First-principles data

* gas-phase dissociation AlMe2(NSi2H6) → AlMe(NSi2H6) + CH3: CCSD(T)//ωB97X-D3(BJ) (remark: not checked against measurements) bond dissociation energy at 0 K 3.56 eV
* vapor-phase elimination of atomic Br from CoClBr2 to give CoClBr: PBE0-D3(BJ)//ωB97X-D3(BJ) (remark: not checked against measurements) bond dissociation energy at 0 K 1.45 eV